Within DFT-HSE06, WNi2Al (P4/mmm) (remark: doubtful: it includes the strain energy of another functional's geometry) is found to have a formation energy per atom of -0.2 eV per atom.
Sr2OTe (P4/nmm, #129) was studied in DFT (LDA), where its formation energy per atom equals -2.4 eV per atom.